Computed values

When the etch step (*O)3Si(OH) + H2O(g) + H2O(g) → (*O)2Si(OH)2 + *OH + H2O(g) (H2O breaking the Si-O back bond, with a second H2O as the proton's relay) on α-cristobalite SiO2(101) surface with 4.9 NH2 groups per nm² (1.63 nm² cell) is calculated with r²SCAN+rVV10 (remark: the surface is metastable, as it has a lower form), the lower limit on the imaginary-mode frequency νi at the saddle point is 723 1/cm.